Computed values

O vacancy with added H near the interface of orthorhombic Hf0.5Zr0.5O2(100) on amorphous SiO2, 0.3 Å deep in the o-phase Hf0.5Zr0.5O2, relative to interface 2 | r2SCAN (remark: one site in one model; the passivant doesn't stay bonded at the defect; a nearby site is lower; a lower state of another sort isn't counted; includes a wider rearrangement of the stack; its depth differs with its charge; the same calculation in HSE06 missed its lab check) | thermodynamic transition level (+3/+1) with respect to the valence band maximum of orthorhombic Hf0.5Zr0.5O2 1.94 eV